Compound	Space group	Method	Volume per atom [Å3/atom]
In3NTe3	P-62m	PET-OMat-S (machine-learned potential)	27.4